First-principles data

argutite (GeO2), fluorine-nitrogen pair (F(O)–N(O)), charge 0
functional: DFT (r2SCAN)
net Bader charge of one oxygen atom located 5.0 Å from the centre of the defect: -1.30 e

wurtzite GaN doped with 41.7% Sc on the cation sites, with the dopants aligned in continuous columns along the c axis, stress-free, Ga28Sc20N48 cell, uniform polarization reversal through the layered hexagonal structure
functional: DFT (PBEsol)
half the switched polarization along c: 110.6 μC/cm2

isolated tungsten adatom on the (0001) surface of ruthenium subjected to 1.5% tensile biaxial strain
functional: transition-state theory on RPBE with r2SCAN+rVV10's prefactor
remark: not checked against measurements
rate constant k_hop(25 °C) per path, easiest direction: 210 s⁻¹
rate constant k_hop(100 °C) per path, easiest direction: 22000 s⁻¹
rate constant k_hop(250 °C) per path, easiest direction: 4.4e+06 s⁻¹
rate constant k_hop(400 °C) per path, easiest direction: 8.4e+07 s⁻¹

Al_Ti substitutional defect at the (131) twin boundary in C54-type TiSi2, substituting for Ti 2.6 Å from the boundary plane, one solute atom per 0.73 nm², with a the shortest axis and c the longest
functional: DFT (r2SCAN)
remark: not checked against measurements
E_seg vs. substitutional solute in bulk TiSi2 (E_seg < 0: segregation favored): -0.04 eV

an isolated pair of neutral S and Rh atoms, lowest electronic state found, relative to the separate atoms
functional: scalar-relativistic r2SCAN
remark: not checked against measurements
interatomic potential at 1.2 Å: 34.95 eV
interatomic potential at 1.3 Å: 20.10 eV
interatomic potential at 1.4 Å: 10.71 eV
interatomic potential at 1.5 Å: 4.702 eV
interatomic potential at 1.6 Å: 0.869 eV
interatomic potential at 1.8 Å: -2.888 eV

amorphous InGaZnO4 generated with a cooling rate of 270 K/ps, Zn atom (bonded to 4 O; 3.25 Å from the defect) at an O vacancy (charge +2; the missing O was bonded to 3 In and 1 Zn; nearest metals In at 1.8 Å, Zn at 2.2 Å, In at 2.4 Å, In at 2.6 Å and Zn at 3.3 Å)
functional: LAK on r2SCAN geometries
remark: such values missed their lab check; a learned potential made the glass; includes a lasting rearrangement of the glass
⁶⁷Zn quadrupole coupling C_Q (eQV_zz/h): 21.6 MHz

CH3C(CH2)CH3(ads) → CH3C(CH2)CH2(ads) + H(ads) on RhAl(110) with mixed Al/Rh termination
functional: optB88-vdW//rev-vdW-DF2
remark: the same calculation in rev-vdW-DF2 missed its lab check
activation energy (Ea) relative to the adsorbed reactant state: 0.83 eV
ETS relative to the gas-phase reactant: -0.06 eV

amorphous In-Ga-Zn oxide (In:Ga:Zn = 2:3:1), O atom (bonded to 1 In, 1 Ga and 2 Zn at 1.88 to 2.33 Å), defect-free, quenched sample 2
functional: HSE06 on r2SCAN geometries
remark: such values missed their lab check; a learned potential made the glass
electric quadrupole coupling constant C_Q of the O-17 nucleus: 2.60 MHz